Task: estimate the r²SCAN+rVV10 result for a (001)-oriented F7 O1 P1 Sn1 surface (Pbca).
Answer: ionization energy 9.49 eV

Task: estimate the r2SCAN result for the (100) surface of Ba(AsF6)(BF4) (Pnma).
Answer: ionization energy 10.26 eV

Task: estimate the r²SCAN+rVV10 result for a (010)-oriented O3 Pd1 S1 surface (C2/m).
Answer: ionization energy 6.78 eV

Task: estimate the r2SCAN result for a (100)-oriented γ-Co2SiO4 surface.
Answer: ionization energy 5.85 eV